Simulation summary

| compound | symmetry | case | functional | remark | result |
|---|---|---|---|---|---|
| alpha-quartz silica | - | substitutional aluminum on the silicon site adjacent to substitutional germanium on the silicon site, overall spin moment 2 μB when the defect charge is +1, 1 μB when it is 0, metastable arrangement when it is +1 | DFT-r2SCAN | the pair isn't bound at some charges; one charge would lose its carrier to a band; depends on the cell's size | ΔQ in the one-dimensional configuration coordinate diagram (+1/0) 0.80 amu^½ Å; ΔR_max between charge states +1 and 0 0.07 Å |
| boron nitride | F-43m | substitutional carbon on the nitrogen site adjacent to a boron vacancy, charge 0, spin 1, about C3v symmetry, nucleus: N with 4 B at 1.56 to 1.58 Å, 2.47 Å from the atom with the most spin, mean of 3 alike | r2SCAN on HSE06 geometries | - | e²Qq/h (¹⁴N) 0.24 MHz; spin density integrated over the atom's Voronoi cell 0.036 electrons |
| 4H-silicon carbide | - | substitutional titanium on the silicon site adjacent to a carbon interstitial, 4H polytype, charge +1, spin 1/2, on the quasi-cubic site of Si, about Cs symmetry, nucleus: Ti with 6 C at 1.98 to 2.59 Å, part of the defect, 2.31 Å from the atom with the most spin | DD-PBE0 on HSE06 geometries | transition-metal guests' couplings missed their lab check; this charge is never the stable one; the orbital term is left out, and may be large | ⁴⁷Ti anisotropic hyperfine coupling b (A∥ = a + 2b) 4.34 MHz |
| germanium | - | substitutional bismuth atom adjacent to a substitutional sulfur atom, at the measured lattice, charge 0, spin 1/2, about Cs symmetry, nucleus: Ge with 4 Ge at 2.45 Å, 4.0 Å from the atom with the most spin, mean of 2 alike | DD-PBE0 on HSE06 geometries | this charge is never the stable one; sensitive to the k-mesh; the isotropic part lacks core polarization | isotropic ⁷³Ge hyperfine constant -24.3 MHz; ⁷³Ge axial hyperfine parameter b (defined by A∥ = a + 2b) -1.63 MHz |
| non-crystalline In–Ga–Zn oxide with [In]:[Ga]:[Zn] = 3:2:1 | - | O atom (bonded to 1 Ga and 2 Zn; 2.64 Å from the defect) at an O vacancy holding one H (charge -1; as H on metal; the missing O was bonded to 2 In, 1 Ga and 1 Zn; nearest metals Ga at 1.6 Å, In at 2.1 Å, In at 2.2 Å, Zn at 2.9 Å and Zn at 3.0 Å) | LAK on r2SCAN geometries | such values missed their lab check; a learned potential made the glass; it may ionize in a larger cell; metals trap two of the electrons, and in HSE06 such forms are almost never as stable as charge +1 | ¹⁷O quadrupole coupling constant (C_Q) 5.01 MHz |
| Ti(CH3)Cl3* → Ti(CH3)Cl2* + Cl* on Si/Ti-terminated Ti5Si3(0001) | - | - | harmonic transition-state theory on optB88-vdW//rev-vdW-DF2 | the same calculation in rev-vdW-DF2 missed its lab check on barriers; the program warned about an electronic state; it probably has a faster way to split | log10 k_fwd (s⁻¹) at 200 °C 11.5; log10 k_fwd (s⁻¹) at 300 °C 11.7; log10 k_fwd (s⁻¹) at 400 °C 11.9; log₁₀(k_−1/s⁻¹), reverse step, per site with θ = 1 for each reacting adsorbate, T = 300 °C -4.7; log10 of the probability of reaction per surface impingement from the gas at 300 °C 0.0 |
| N at a subsurface interstitial site of Si-terminated NbSi2(10-12) | - | weakest-bound of 10 N_ads per cell (9.8 nm⁻²) taken to its lowest-energy N_sub site ≤ 2.15 Å deep, the rest remaining N_ads | rev-vdW-DF2 | the layer reconstructs the surface, and other reconstructions may be lower | max. host atom displacement (combined effect of all N in the cell) 1.07 Å; total host strain energy E_strain from all N atoms in the cell 6.64 eV |
| hydroxylated monoclinic HfO2(-111), with 2.3 terminal OH, 2.3 bridging OH and 2.3 H2O per nm² | - | C atom (in C5H7O2; bonded to O and 2 C; one of 2 alike) of reacted acetylacetone (enol) (split into C5H7O2 (on Hf) and H (on O)), coverage 0.76 per nm² | r2SCAN+rVV10 | other products may be lower | bond length d(C-O) 1.26 Å; d_min(C–C) 1.41 Å; largest bond length d(C–C) 1.50 Å; vertical distance above the highest heavy atom of the adsorbate-free surface 2.3 Å |
| gas-phase dissociation NbPhCl4 → NbPhCl3 + Cl | - | - | PBE0-D3(BJ)//ωB97X-D3(BJ) | not checked against measurements | bond dissociation energy (BDE) at 0 K 3.12 eV |
| α-Al2O3(1-102) (hydroxylated, terminal OH: 4.1 nm⁻², bridging OH: 4.1 nm⁻²) | - | band of the bend of OH bonded to Al and Hf (the lower in wavenumber of 2 such; one mode per cell) at the reacting site after the step O-H* + HfCl4 → O-HfCl3* + HCl, supercell cross-section 1.2 nm² | rev-vdW-DF2 | such values missed their lab check in r2SCAN+rVV10; the product may have lower forms | vibrational frequency in the harmonic approximation 832 cm-1 |
| lone H ad-atom on Au(100) | - | - | RPBE | not checked against measurements | Ead, free-atom reference (negative for exothermic adsorption) -2.069 eV |
| monoclinic ZrO2 | P21/c | Al on Zr's site next to interstitial H, charge +1, spin 1/2, about C1 symmetry, nucleus: Zr with 7 O at 2.02 to 2.33 Å, 2.14 Å from the atom with the most spin | DD-PBE0 on HSE06 geometries | a lower, rearranged state exists; the isotropic part is numerically unsure by about 3 MHz; the isotropic part lacks core polarization | isotropic hyperfine parameter a for zirconium-91 12.2 MHz |
| Ru(Me-amd)2(CO)2 adsorbed on Al/Ru-terminated RuAl(110) | - | Me-amd: N,N'-dimethylacetamidinate | detailed balance with unit sticking on rev-vdW-DF2 | this method missed its lab check on binding energies; some starts fell apart, so it may be short-lived | desorption rate constant at 200 °C, log10(k/s⁻¹) -20.0; desorption rate constant at 300 °C, log10(k/s⁻¹) -12.0; desorption rate constant at 400 °C, log10(k/s⁻¹) -6.5 |
| one Ne atom on free-standing graphene with a four-atom hole (one C and its three neighbours) | - | at the top of the permeation barrier | r2SCAN+rVV10 | - | distance to the membrane center plane 0.00 Å; in-plane offset d∥ relative to the defect center 0.00 Å; Bader net charge Q_Ne -0.05 e; nearest-neighbor distance from guest Ne to sheet C 2.30 Å; in-plane dilation Δr of the opening, as the mean displacement of the closest atoms away from the guest 0.05 Å; maximum displacement magnitude u_max among sheet atoms 0.06 Å |
| monoclinic HfO2(010) between TiN(001) electrodes with 7.5 more O per nm² | - | N on O's site (1.5 Å into the monoclinic HfO2(010) from the electrode's outer plane; nearest its centre are N at 0.0 Å, Ti at 1.8 Å and Ti at 2.0 Å) in a stack | PBEsol on r2SCAN geometries | atoms' shifts narrowly missed their lab check; one small model of the interface; includes a wider rearrangement of the stack | initial-state O 1s BE shift due to the defect for the atom with the higher of 2 distinct values 3.0 Å from its center 0.17 eV; defect-induced initial-state N 1s core-level shift for one atom 3.1 Å from the defect center -0.05 eV; defect-induced initial-state O 1s core-level shift for one atom 3.2 Å from the defect center -0.01 eV; defect-induced initial-state Hf 4f core-level shift for one atom 3.2 Å from the defect center -0.10 eV |
| pristine Cu2O(111) | - | O atom (bonded to H and C, and to Cu of the surface; donating an H bond to O) of intact adsorbed iPrOH, at a coverage of 0.81/nm² | HSE06 ΔSCF on r2SCAN+rVV10 geometries | its lab check passed, but had no case like this; another termination may be more stable; the surface is metastable, as it has a lower form; includes a rearrangement of the slab | O 1s core-level binding energy (CLBE, from the surface's pre-adsorption vacuum level, aligned to one measured peak) 538.57 eV; O 1s BE shift from the substrate signal 2.90 eV |
| a-InZnO (In:Zn = 5:1) | - | O atom (neighbours In at 2.11 Å (which has 6 O), In at 2.11 Å (5 O), In at 2.22 Å (5 O), In at 2.46 Å (6 O)), quenched, defect-free, sample ID 4, 1 eV broadening applied, energy calibrant: measured ZnO peak | r2SCAN with a full core hole | not checked against measurements; a learned potential made the glass | σ_peak (O K-edge absorption, 1st of 3 peaks) 1.10 Mb; oxygen K-edge photoabsorption cross section at peak 2 of 3 0.76 Mb; peak absorption cross section σ_peak at the oxygen K edge (3rd peak out of 3) 0.32 Mb |
| bare La2O3(0001) in its hexagonal phase | - | band of the La-O stretch of O bonded to La and Mo (mixed with the Mo-O stretch of O bonded to three La and Mo; the higher in wavenumber of 2 such; one mode per cell) at the reacting site after the step MoO2Cl2 → MoO2Cl* + Cl*, supercell cross-section 1.2 nm² | r2SCAN+rVV10 | the product may have lower forms | mean length of the bonds involved in the stretch 2.431 Å; bond-projected interatomic force constant in Cartesian coordinates 3.0 eV/Å²; share of the assigned vibration in the band 54 % |
| diffusion of the Ta vacancy along the Σ13 (31-40) twin boundary in WC-type TaN | - | - | DFT-PBEsol | not checked against measurements | migration barrier Em, [0001] direction 1.11 eV; migration barrier Em, [5-720] direction 3.93 eV; minimum migration barrier over directions, relative to the bulk value -0.77 eV; migration barrier in the easiest direction minus the bulk's, plus the segregation energy -1.68 eV |
| step from cyclo[C(CH3)CCCHCH(O)]* and O* (initial state) to cyclo[C(CH2)CCCHCH(O)]* and OH* (final state) on the Ir(100) facet | - | - | harmonic transition-state theory on rev-vdW-DF2 | this method missed its lab check on barriers | log10 k_fwd (s⁻¹ per site, unit coverages) at 200 °C 3.3; log10 k_fwd (s⁻¹ per site, unit coverages) at 300 °C 4.9; log10 k_fwd (s⁻¹ per site, unit coverages) at 400 °C 6.1; log₁₀(k_−1/s⁻¹), reverse step, per site with θ = 1 for each reacting adsorbate, T = 300 °C 4.4 |
| amorphous Ga-Zn oxide (Ga:Zn = 1:1) | - | Ga atom (bonded to 4 O; 2.45 Å from the defect) at interstitial H (charge +1; as a hydroxyl; nearest metals Ga at 2.4 Å, Zn at 2.5 Å, Ga at 2.6 Å, Zn at 3.1 Å and Zn at 3.1 Å) | DFT-r2SCAN | not checked against measurements; a learned potential made the glass; includes a lasting rearrangement of the glass; without the cell's charged background, about 0.2 eV higher per unit of positive charge; with the core hole its sign may differ | Ga 1s BE shift (initial state only) vs. mean Ga BE of the defect-free film -0.32 eV; ΔEB(Ga 1s, initial state) with respect to the same site in the defect-free cell 0.09 eV |
| Pca2₁ Hf0.25Zr0.75O2 with 6.25% Ca on cation sites, compensated by vacancies on 3.12% of O sites | - | zero pressure, single Zr23Hf7Ca2O62 SQS realization, lowest switching path found with all atoms free to move independently, 32 f.u. | HSE06 on r2SCAN+rVV10 geometries | not checked against measurements | ΔEsw (switching barrier) 37.0 meV per formula unit |
| Si42C10O64 model of amorphous silicon oxycarbide containing 9 at.% carbon and no hydrogen | - | reaction Si-C + H2S → Si-SH + H-C of one molecule with one Si-C bond, lowest-lying among such bonds considered | PBE0-D3(BJ) on r2SCAN+rVV10 geometries | the same calculation in r2SCAN+rVV10 missed its lab check on reaction energies; the glass is a bond-switching model | ΔEr with respect to the isolated gas molecule and the empty glass host (exothermic if < 0) -2.04 eV |
| HCOOH(ads) → HCO(ads) + OH(ads) on Cp-precovered Mo(321) (2.4 (Cp) per nm²) | - | cell cross-section 1.67 nm^2 | r2SCAN+rVV10//rev-vdW-DF2 | not checked against measurements; the layer rearranges into a lower form than its reference; the layer has a lower arrangement that the search missed | energy of reaction with all species adsorbed separately -1.73 eV |
| non-crystalline In–Ga–Zn oxide with [In]:[Ga]:[Zn] = 2:1:2 | - | O atom (bonded to 3 In and 1 Zn; 3.42 Å from the defect) at an O vacancy (charge +2; the missing O was bonded to 2 In and 1 Ga; nearest metals Ga at 2.0 Å, In at 2.2 Å, In at 2.5 Å, Ga at 3.3 Å and Zn at 3.6 Å) | LAK on r2SCAN geometries | such values missed their lab check; a learned potential made the glass; includes a lasting rearrangement of the glass | ¹⁷O quadrupole coupling constant (C_Q) 1.20 MHz |
| Si(111), with one OH on each top Si atom | - | etch step (*Si)3Si(OH) + HF(g) + HF(g) → (*Si)3SiF + HF(g) + H2O(g) (HF replacing OH, with a second HF as the proton's relay), 1.15 nm² cell | transition-state theory on rev-vdW-DF2//r2SCAN+rVV10 | r2SCAN+rVV10 missed its lab check on barriers; a higher saddle may lie on the way; the products lie above the transition state | log base 10 of the per-second reaction rate constant of the adsorbed species at 25 °C -4.4; log base 10 of the per-second reaction rate constant of the adsorbed species at 250 °C 3.0; log base 10 of the per-second reaction rate constant of the adsorbed species at 600 °C 6.9 |
| gallium nitride | - | substitutional scandium on the gallium site adjacent to a gallium vacancy, charge -1, spin 1, about Cs symmetry, nucleus: Sc with 4 N at 1.97 to 2.16 Å, part of the defect, 4.56 Å from the atom with the most spin | PBEsol on HSE06 geometries | not checked against measurements; the sign means little, as η is near 1 | CQ(⁴⁵Sc) 22.7 MHz |
| V_O near the interfaces of a ZrO2/SiO2 bilayer on Si(001) | - | 2.7 Å into amorphous SiO2 from interface 3 (second SiO2/ZrO2 interface), site bonded to 1 Si and 1 Zr | DFT-r2SCAN | one site in one model; shallow levels aren't counted; includes a wider rearrangement of the stack | ground-state charge state in the p-type limit (EF at the Si VBM) 2 e; q at EF = E_CBM of Si 0.00 e |
| rhodium silicide | Pnma | Ru impurity, element-rich limits at μi = μi(pure element) or where a vacancy formation energy reaches zero, other compounds neglected | RPBE on r2SCAN geometries | not checked against measurements | Rh-rich equilibrium activation enthalpy of interstitial diffusion, with its most stable site as the zero of energy 3.58 eV; Si-rich equilibrium activation enthalpy of interstitial diffusion, with its most stable site as the zero of energy 5.16 eV |
| Nb_4 cluster adsorbed on Ag(111) | - | lowest-energy 2D structure, lying flat | r2SCAN+rVV10 | - | shortest Nb-Nb bond length in the cluster 2.37 Å; min. distance to a surface silver atom 2.76 Å; net Bader charge of the cluster 1.27 e; μ_spin(cluster), Hirshfeld 0.8 μ_B; E_adh (vs. isolated cluster at its as-adsorbed geometry, positive if bound) 7.05 eV |
| reaction RhCl(PF3)2* + Al* → Rh(PF3)2* + AlCl* on the Rh(211) surface | - | - | harmonic transition-state theory on r2SCAN+rVV10//rev-vdW-DF2 | the same calculation in rev-vdW-DF2 missed its lab check on barriers; the barrier may be far too high, as the path may not begin at the reactant's lowest pose; the path may not begin at the reactant's pose; the slab's lower magnetic state isn't used; further bonds break past the saddle | log₁₀(k_−1/s⁻¹), reverse step, per site with θ = 1 for each reacting adsorbate, T = 300 °C 0.8 |
| substitutional Cu on the Si site at the Si-terminated CoSi2(111)/N-terminated WC-type TaN(0001) coincidence interface | - | A = 0.86 nm² per solute, coincidence lattice of 7:12 surface meshes, azimuthal rotation 10.9°, TaN strained by -2.2% and -2.2% | DFT-r2SCAN | not checked against measurements; an idealized interface, with no sites tried inside the TaN; a lower structure may exist; the clean interface may be only metastable | energy change on moving the solute from a substitutional site in bulk CoSi2 to the most stable segregation site -1.02 eV |